formula; system; functional; remark; minimum segregation energy over all sites, relative to a substitutional site in bulk Cu (negative if bound) [eV]
W-doped Σ9 (221)[1-10] symmetric tilt grain boundary of fcc Cu; one solute atom per 0.77 nm²; r2SCAN; this method missed its lab check; -0.18